We ran r²SCAN on the (10-10) facet of AuIr2La3Mg3 (P-62m) (19.6 Å slab) and found that its mean distance to the nearest neighbour is 2.828 Å, its distance between the film's outermost nuclei is 18.93 Å and its shortest distance between two atoms is 2.646 Å.